Cs2NaGeCl5 [Cmc21] by r2SCAN+rVV10 => field gradient Vzz (Na) -1.17 ×10²¹ V/m², field gradient's asymmetry (Na) 0.99, quadrupole coupling size (Na) 2.93 MHz, highest NQR line (Na) 1.69 MHz, field gradient Vzz (Ge) -6.94 ×10²¹ V/m², field gradient's asymmetry (Ge) 0.14